| crystal | space group | system | method | remark | result |
|---|---|---|---|---|---|
| KIn2ClBr2 | I4/mmm | - | r2SCAN | - | a 4.616 angstrom; c 19.69 angstrom; theoretical density 3.673 g cm⁻³; mean NN distance 3.219 angstrom |
| GaAlB3N5 | R3m | +0.75% biaxial strain parallel to (0001) | MS0 | - | cell volume per atom 8 Å³ per atom |
| AlB2-type CaSi2 | P6/mmm | - | PBEsol+U | - | N(E) within ~0.2 eV of E_F 0.524 states/eV per atom; average v_F 6.672 10⁵ m/s |
| FeNi5 | P-6m2 | - | r2SCAN | - | magnetic moment per atom 1.0 μB/atom |
| MgHg2Zn3S6 | P3m1 | at 1 gigapascals | DD-RSH-CAM | - | calculated bandgap 2.4 eV |
| InRhTe2 | R-3m | - | MACE-MPA-0 (machine-learned potential) | - | formation energy per atom -0.2 eV/atom |
| CaTiAu2Ge | I-4m2 | - | PBEsol | - | formation energy per atom -0.5 eV/atom |
| KTaN2 | I-42d | - | r2SCAN | without LO-TO splitting | highest optical phonon frequency at Γ 1041 1/cm |